Simulation summary

Within vdW-DF2, LaY3Hf4O14 (R-3m) (-0.5% biaxial strain in the (0001) plane) is found to have an electron band mass of 0.69 m_0.